DFT results

We ran PBE on Ta2O5 (Pmmn) (-1% biaxial strain in the (100) plane) and found that its longest O–neighbour distance in the first coordination sphere is 2.202 Å and its perpendicular strain ε⊥ along the (100) normal is 0.772 %. When monoclinic ZrTiGe2Si2 (#5) ((001) plane strained biaxially by +3%, remaining dimensions unchanged) is calculated with r²SCAN, the DOS near EF (about ±0.2 eV) is 0.338 states/eV per atom, the E_strained − E_unstrained is 23.42 meV atom⁻¹ and the average in-plane stress (tensile positive) is 7.242 GPa. When ZrSi5N8 (I-4) is calculated with PET-OMat-S (machine-learned potential), the formation energy is -1.02 eV per atom. When cubic K3SbTe4 (#217) is calculated with PBEsol, the lowest q = 0 optical phonon frequency ν_opt (minus sign if imaginary) is 28.91 1/cm.